formula	symmetry	case	method	remark	result
HfNbMo2S8	P-6m2	-	HSE06+D3(BJ)	-	electronic density of states near the Fermi level (within about 0.4 eV) 0.207 states/eV per atom
Mo6MnFeAl4C4	Cm	-	HSE06 hybrid DFT	-	electronic density of states near the Fermi level (within about 0.4 eV) 0.316 states/eV per atom; spin polarization near the Fermi level -10.60 %; largest single-site spin moment (m_max) 2.552 μ_B
CrZn12	Im-3	-	DFT-LDA	not the ground state	electronic density of states near the Fermi level (within about 0.4 eV) 0.423 states/eV per atom; spin polarization near the Fermi level -2.29 %; largest single-site spin moment (m_max) 2.183 μ_B
Sr2AgHgBi2	P3m1	(0001)-plane biaxial strain: -1.5%	r²SCAN+rVV10+SOC	-	electronic density of states near the Fermi level (within about 0.4 eV) 0.227 states/eV per atom
Pb3ZrTiRuO9	Amm2	(100)-plane biaxial strain: -1.2%	HSE06 hybrid DFT	-	electronic density of states near the Fermi level (within about 0.4 eV) 0.064 states/eV per atom; spin polarization near the Fermi level -99.99 %; largest single-site spin moment (m_max) 1.241 μ_B; strain energy per atom 3.015 meV per atom; average of the two in-plane principal stresses (tension taken as positive) -3.256 GPa
TiMo2TaS8	P-6m2	+1.6% uniaxial deformation along [1-100], cell otherwise fixed	GFN1-xTB (tight binding)	doubtful: it relaxed to a cell whose proportions differ from the given one's by over 8%	electronic density of states near the Fermi level (within about 0.4 eV) 0.469 states/eV per atom; strain energy per atom 1.996 meV per atom; uniaxial stress (+ tensile, − compressive) 2.177 GPa
Pb4Si3	R3m	-	DFT (PBEsol)	-	electronic density of states near the Fermi level (within about 0.4 eV) 0.353 states/eV per atom
TaW4MoAs6	P3m1	-	DFT (PBEsol)	-	electronic density of states near the Fermi level (within about 0.4 eV) 0.965 states/eV per atom
Mg3NbO4	Cmmm	-	DFT (PBEsol)	-	electronic density of states near the Fermi level (within about 0.4 eV) 0.313 states/eV per atom; GH 109.4 GPa; E_VRH 272.2 GPa; Poisson's ratio (Voigt–Reuss–Hill average) 0.244; vL (polycrystal) 8.137 km s⁻¹; transverse elastic wave velocity in the polycrystal 4.735 km s⁻¹
Hf2CoIn	P4/mmm	magnetic moments reversed on every other (110) plane	DFT (PBEsol)	-	electronic density of states near the Fermi level (within about 0.4 eV) 0.975 states/eV per atom; largest single-site spin moment (m_max) 0.592 μ_B; ΔE vs. the FM-initialized calculation 1.29 meV per Co atom
V2Hf2S5Se3	Pm	-	DFT-LDA	-	electronic density of states near the Fermi level (within about 0.4 eV) 0.533 states/eV per atom; spin polarization near the Fermi level 61.15 %; largest single-site spin moment (m_max) 1.133 μ_B
PuCo2Si2	Fmmm	ε_[100] = +1.5%, uniaxial	DFT (PBEsol)	-	electronic density of states near the Fermi level (within about 0.4 eV) 1.760 states/eV per atom; largest single-site spin moment (m_max) 4.637 μ_B; strain energy per atom 2.628 meV per atom; uniaxial stress (+ tensile, − compressive) 3.893 GPa
Cu6SnO8	Fm-3m	pressurized to 6 GPa	DFT (PBEsol)	-	electronic density of states near the Fermi level (within about 0.4 eV) 0.424 states/eV per atom
Ge4Si5C3	P3m1	-	LAK	-	electronic density of states near the Fermi level (within about 0.4 eV) 0.076 states/eV per atom
BaMg2LaFe	Imma	ordered Imma structure	LAK	-	electronic density of states near the Fermi level (within about 0.4 eV) 0.677 states/eV per atom
MnGaGe	P4/nmm	spin polarization neglected	DFT-LDA	-	electronic density of states near the Fermi level (within about 0.4 eV) 0.993 states/eV per atom
Au7Ag2In2	Immm	-	optB88-vdW	-	electronic density of states near the Fermi level (within about 0.4 eV) 0.302 states/eV per atom
Ti6CuRhPt4	Pmmm	-	DFT (PBEsol)	doubtful: it relaxed to a cell whose proportions differ from the given one's by over 8%	electronic density of states near the Fermi level (within about 0.4 eV) 1.026 states/eV per atom; relative energy E_rel (reference: I4/mmm ordering) -0.252 meV per atom
Ag12Ga3Sn	P4/mmm	-	r²SCAN+D3(BJ)	-	electronic density of states near the Fermi level (within about 0.4 eV) 0.295 states/eV per atom
HfZr2Pd4As4	Pm	ε_[001] = +1.5%, uniaxial	DFT (PBEsol)	doubtful: the average over energy may be far from the value at the Fermi level itself, and can even change the other way	electronic density of states near the Fermi level (within about 0.4 eV) 0.254 states/eV per atom
BaSr3Sc2O6	C2	-	r2SCAN meta-GGA	-	electronic density of states near the Fermi level (within about 0.4 eV) 0.235 states/eV per atom
VCo4Ga3	Cmcm	pressurized to 5 GPa	r2SCAN meta-GGA	-	electronic density of states near the Fermi level (within about 0.4 eV) 0.467 states/eV per atom; spin polarization near the Fermi level 50.23 %; largest single-site spin moment (m_max) 0.736 μ_B
MgAgZn2Se4	Ama2	-	HSE06 hybrid DFT	-	electronic density of states near the Fermi level (within about 0.4 eV) 0.333 states/eV per atom
Zr8SiC3	R-3m	-	r²SCAN+rVV10	-	electronic density of states near the Fermi level (within about 0.4 eV) 0.504 states/eV per atom
SrCd2YTe4	P2/m	-	r²SCAN+D3(BJ)-ATM+SOC	doubtful: the average over energy may be far from the value at the Fermi level itself, and can even change the other way	electronic density of states near the Fermi level (within about 0.4 eV) 0.363 states/eV per atom
HfTi2N3	P2_1/m	-	DFT (PBEsol)	-	electronic density of states near the Fermi level (within about 0.4 eV) 0.379 states/eV per atom; GH 181.5 GPa; E_VRH 448.4 GPa; Poisson's ratio (Voigt–Reuss–Hill average) 0.235; vL (polycrystal) 7.763 km s⁻¹; transverse elastic wave velocity in the polycrystal 4.567 km s⁻¹
Hf9Ni11	I4/m	pressurized to 6 GPa	r²SCAN+SOC	-	electronic density of states near the Fermi level (within about 0.4 eV) 0.591 states/eV per atom
HfZr2TiTe8	P2/m	at 4 GPa	r²SCAN+D3(BJ)	-	electronic density of states near the Fermi level (within about 0.4 eV) 0.318 states/eV per atom
Sr2PdGa3	Fmmm	-	vdW-DF-C09	-	electronic density of states near the Fermi level (within about 0.4 eV) 0.635 states/eV per atom
Sb4As2SeS2	P-1	C2/m order	DFT (PBEsol)	-	electronic density of states near the Fermi level (within about 0.4 eV) 0.204 states/eV per atom
Au2SnSb	Imma	-	DFT-LDA	doubtful: the k-mesh, or the interpolation on it, may be too coarse	electronic density of states near the Fermi level (within about 0.4 eV) 0.434 states/eV per atom
SrLaAg2Si2	Pmma	-	r²SCAN+rVV10	-	electronic density of states near the Fermi level (within about 0.4 eV) 0.476 states/eV per atom